Relaxed structures from a DFT study of Ca on Al's site next to N on O's site in Al2O3 (R-3c)

They can include metastable forms, forms that only their symmetry keeps from distorting, and reference structures, such as a clean host or a free molecule. Many lattices were held, and may come from another functional. Learned potentials proposed many of the starting structures, and made any amorphous part.

A supercell with the defect (75 Al, 1 Ca, 1 N and 113 O atoms, charge +1, net moment 1 μB), relaxed in HSE06:
190
Lattice="4.7596 10.9917 -4.3321 7.1393 -9.6178 -4.3321 -11.8989 -1.374 -4.3321" pbc="T T T"
Al -0.002 -0.008 -11.079
Al -0.006 -2.745 -10.586
Al -2.377 1.361 -10.614
Al 2.379 1.373 -10.586
O -0.919 -4.132 -9.77
O -3.111 -2.86 -9.756
O 1.661 -2.865 -9.755
O -0.72 -1.256 -9.771
O -3.307 0.004 -9.764
O 1.469 -0.002 -9.752
O 6.233 -0.003 -9.767
O -0.721 1.292 -9.772
O -3.107 2.852 -9.754
O -0.932 4.132 -9.754
O -3.107 -5.383 -9.747
O 4.04 -1.268 -9.75
O 4.029 1.256 -9.745
O 1.656 2.851 -9.743
O -3.124 5.382 -9.745
Al -4.792 2.752 -8.983
Al -4.749 -5.488 -8.898
Al -0.01 -5.474 -8.898
Al 2.391 -1.382 -8.903
Al 7.134 -1.382 -8.902
Al 0.015 2.768 -8.925
Al 4.745 2.75 -8.904
Al -2.401 6.881 -8.91
Al -2.376 -1.401 -8.841
Al -4.816 -0.03 -8.494
Al 0.045 -0.011 -8.463
Al -2.402 4.176 -8.456
Al -4.751 -8.236 -8.405
Al -2.37 -4.111 -8.417
Al 2.369 -4.117 -8.421
Al 4.756 0 -8.417
Al 9.525 -0.008 -8.405
Al 2.372 4.113 -8.418
Al -4.762 8.249 -8.414
O -1.608 -0.062 -7.713
O -4.118 1.512 -7.695
O -3.841 -9.623 -7.586
O -6.411 -8.358 -7.594
O -1.673 -8.35 -7.574
O -4.033 -6.759 -7.573
O 0.728 -6.753 -7.58
O -6.218 -5.499 -7.588
O -1.459 -5.501 -7.58
O 3.316 -5.498 -7.588
O -4.036 -4.247 -7.594
O 0.73 -4.235 -7.583
O 5.505 -4.227 -7.564
O -1.622 -2.659 -7.635
O -6.405 -2.626 -7.58
O 3.131 -2.645 -7.595
O 7.873 -2.631 -7.586
O 0.945 -1.379 -7.594
O 5.687 -1.373 -7.592
O 10.441 -1.379 -7.587
O -3.91 -1.347 -7.644
O -6.434 -0.099 -7.598
O 3.115 -0.118 -7.584
O 7.868 -0.109 -7.597
O 0.718 1.486 -7.578
O 5.485 1.487 -7.605
O 10.25 1.489 -7.594
O -6.27 2.746 -7.603
O 3.295 2.742 -7.582
O 8.063 2.748 -7.597
O -1.465 2.808 -7.601
O -4.057 4.011 -7.598
O 0.719 3.998 -7.571
O 5.476 4.016 -7.585
O -6.415 5.605 -7.592
O -1.662 5.613 -7.576
O 3.099 5.599 -7.58
O -3.833 6.875 -7.577
O -6.408 8.129 -7.584
O -1.643 8.148 -7.584
O -4.029 9.733 -7.574
O 0.906 6.849 -7.541
Al -2.409 1.393 -7.269
Al -7.132 -6.869 -6.753
Al -4.728 -2.748 -6.772
Al 7.133 1.374 -6.766
Al -2.391 -6.86 -6.727
Al 2.36 -6.834 -6.713
Al -0.033 -2.728 -6.747
Al 4.769 -2.735 -6.731
Al 9.519 -2.742 -6.73
Al -7.178 1.357 -6.747
Al 2.383 1.362 -6.739
Al -4.77 5.509 -6.746
Al -0.013 5.479 -6.73
Al 4.751 5.499 -6.748
Al -2.393 9.608 -6.722
Al -4.897 2.785 -6.353
Al -4.77 -5.479 -6.254
Al -0.009 -5.481 -6.254
Al -7.124 -1.368 -6.273
Al 2.382 -1.401 -6.259
Al 7.147 -1.371 -6.256
Al -9.52 2.766 -6.254
Al 4.741 2.751 -6.273
Al 2.363 6.848 -6.264
Al -2.376 6.863 -6.26
Al 7.132 6.876 -6.264
Al 2.378 -9.591 -6.182
Al 4.775 -5.478 -6.205
Al 0.005 2.724 -6.237
Ca -2.481 -1.11 -5.871
O 6.38 0.116 -5.456
N -2.998 1.195 -5.473
O 6.388 2.637 -5.462
O 4.039 -9.733 -5.423
O 1.643 -8.118 -5.394
O 6.404 -8.147 -5.441
O -0.924 -6.869 -5.415
O 3.846 -6.87 -5.417
O -3.121 -5.639 -5.405
O 1.656 -5.611 -5.415
O 6.426 -5.613 -5.401
O -5.559 -4.018 -5.429
O -0.729 -4.012 -5.412
O 4.049 -4.013 -5.405
O -3.425 -2.934 -5.387
O 1.524 -2.795 -5.421
O -8.055 -2.729 -5.409
O 6.222 -2.744 -5.417
O -10.232 -1.487 -5.389
O -0.487 -1.502 -5.361
O 4.038 -1.494 -5.418
O -5.451 -1.417 -5.42
O -7.865 0.117 -5.407
O 1.711 0.113 -5.408
O -10.434 1.376 -5.406
O -5.696 1.387 -5.421
O 3.844 1.383 -5.418
O -7.873 2.642 -5.411
O -3.273 2.591 -5.436
O 1.655 2.63 -5.407
O -5.504 4.237 -5.427
O -0.758 4.206 -5.406
O 4.018 4.237 -5.421
O -3.299 5.465 -5.42
O 1.443 5.479 -5.405
O 6.201 5.501 -5.431
O -0.738 6.742 -5.403
O 4.018 6.76 -5.422
O 1.64 8.354 -5.432
O 6.422 8.353 -5.402
O 3.837 9.606 -5.404
O -0.831 1.367 -5.305
Al 4.767 -8.242 -4.563
Al -2.382 -4.154 -4.577
Al 2.402 -4.13 -4.571
Al -9.519 -0.004 -4.562
Al 4.744 -0.007 -4.587
Al 2.377 4.116 -4.572
Al 4.765 8.236 -4.568
Al 0.115 -0.022 -4.542
Al -2.355 4.19 -4.503
Al -4.951 0.05 -4.439
Al 2.369 -6.869 -4.081
Al -4.765 -2.802 -4.115
Al 0.045 -2.753 -4.097
Al 4.771 -2.743 -4.084
Al -7.204 1.423 -4.082
Al 2.402 1.378 -4.091
Al 0.02 5.503 -4.081
Al 4.729 5.508 -4.105
Al -2.284 1.365 -3.748
O -3.979 -1.208 -3.366
O -1.654 -2.863 -3.27
O 3.095 5.384 -3.253
O 3.112 -5.392 -3.249
O 0.931 -4.127 -3.245
O 3.127 -2.866 -3.234
O 0.769 -1.268 -3.197
O -1.453 -0.087 -3.249
O -6.262 0.039 -3.205
O 3.311 0.002 -3.244
O 0.75 1.247 -3.216
O -4.041 1.271 -3.181
O -1.635 2.899 -3.213
O 3.094 2.862 -3.244
O 0.92 4.119 -3.242
Al -2.378 -1.427 -2.372
Al 2.413 -1.38 -2.39
Al 0.049 2.751 -2.373
Al 0.04 -0.033 -1.89
